DFT results

r2SCAN predicts that the Ba-Ac-Al compound Ba₃AcAl₈ in Pmma has a magnetic moment per atom of 0.00 μB per atom.
r2SCAN predicts that cesium hydride (Cs₅H₄) in P3̄m1 has a magnetic moment per atom of 0.00 μB per atom.